Ca4BiSbO (Cmcm) was studied in DFT (LDA) (remark: doubtful: it includes the strain energy of another functional's geometry), where its mixing energy relative to Ca4Sb2O and Ca4Bi2O in the I4/mmm structure equals 1.029 meV/atom.